Ni2CuAl4 (space group I4/mmm); DFT-PBEsol; minimum optical phonon frequency ω_min at the Γ point (imaginary modes negative): 86.78 cm⁻¹; ρph(300 K) in the ab plane: 7.463 μΩ cm; e-ph resistivity at 300 K (I ∥ c): 8.037 μΩ cm; λep: 0.283; electron mean free path (EMFP) at 300 K: 14.16 nm
CoSi (space group No. 62), ε_[010] = +1%, uniaxial; DFT-PBEsol; minimum optical phonon frequency ω_min at the Γ point (imaginary modes negative): 144.8 cm⁻¹
ordered SnSe₀.₇₅Te₀.₂₅ (space group No. 166), under biaxial strain of +1.5% in the (0001) plane, other dimensions fixed; DFT-PBEsol; minimum optical phonon frequency ω_min at the Γ point (imaginary modes negative): -30.00 cm⁻¹
MoTi₃Si₂ (space group No. 42); DFT-PBEsol; minimum optical phonon frequency ω_min at the Γ point (imaginary modes negative): 163.5 cm⁻¹
InGa6P7 (space group Imm2), +0.8% biaxial strain in the (001) plane; DFT (r2SCAN); minimum optical phonon frequency ω_min at the Γ point (imaginary modes negative): 61.54 cm⁻¹; average high-frequency dielectric constant: 9.525; zero-frequency electronic refractive index (directional average): 3.086
Ba2ScRuO6 (space group Fm-3m); DFT-PBEsol (remark: not the ground state); minimum optical phonon frequency ω_min at the Γ point (imaginary modes negative): 116.5 cm⁻¹
ordered ZrS₁.₅Te₀.₅ (space group No. 31); r2SCAN+rVV10; minimum optical phonon frequency ω_min at the Γ point (imaginary modes negative): 16.19 cm⁻¹
ZnCu₂GeSe₂Te₂ (space group No. 42); DFT (r2SCAN); minimum optical phonon frequency ω_min at the Γ point (imaginary modes negative): 55.99 cm⁻¹; orientation-averaged phonon thermal conductivity at 300 K: 6.399 W/(m·K); mean κ_lat of the monoisotopic crystal at T = 300 K: 6.502 W/(m·K)